Calculated properties

Formula	Symmetry	System	Method	Remark	Defect formation enthalpy ΔH<sub>f</sub> [eV]
rhombohedral RuKO<sub>3</sub>	R-3	point defect V<sub>Ru</sub> (q = 0), 70-atom simulation cell, with respect to the elemental phases	r²SCAN+SOC	doubtful: it includes the strain energy of another functional's geometry	4.30
tetragonal Sn<sub>2</sub>Pd<sub>9</sub>Hf	P4/mmm	point defect Hf<sub>Pd</sub> (q = 0) (site 1 of 4), 24-atom simulation cell, with respect to the elemental phases	HSE06 hybrid DFT	doubtful: it includes the strain energy of another functional's geometry	2.53